[LDA] BaLaTi2S5 (P4/mmm) (remark: doubtful: it includes the strain energy of another functional's geometry): heat of formation = -1.91 eV atom⁻¹
[MACE-MPA-0 (machine-learned potential)] ZnSnCl6 (P312): K0 = 30 GPa
[GFN1-xTB (tight binding)] InAl3BP5 (R3m) (remark: without LO-TO splitting): maximum zone-center phonon frequency (no LO-TO splitting) = 640 cm^-1
[optB88-vdW] La2Pd4Al3Si (P-4m2) (remark: doubtful): density of states within about 0.2 eV of the Fermi energy = 0.634 states/eV per atom
[HSE06] CaPb2S3 (P-3m1): density = 5.960 g cm⁻³, avg. NN distance rNN = 2.924 angstrom, unit cell dimension a = 4.154 angstrom, c-axis length = 10.27 angstrom, average distance from the Pb site to its 6 nearest neighbors = 2.983 angstrom
[rev-vdW-DF2] SnPtS4 (P3m1) (remark: without LO-TO splitting): maximum zone-center phonon frequency (no LO-TO splitting) = 342 cm^-1
[SOGGA] Lu6Se5 (C2/m), (001) plane strained biaxially by -1.6%: density of states within about 0.4 eV of the Fermi energy = 0.539 states/eV per atom
[r2SCAN] CrPd6Zn (P4/mmm), up-up-down magnetic order: calculated band-gap energy = 0.00 eV
[HSE06] CaCd2S3 (C2/m): K0 = 72 GPa
[MS-PBEl] BaZrPd2Sb2 (P-3m1): heat of formation = -0.96 eV atom⁻¹
[PBEsol] Ir3Cu5 (P4mm): density of states within about 0.2 eV of the Fermi energy = 0.975 states/eV per atom
[MACE-MPA-0 (machine-learned potential)] CaSnZn2O4 (P2/m): average volume per atom = 12.7 Å^3/atom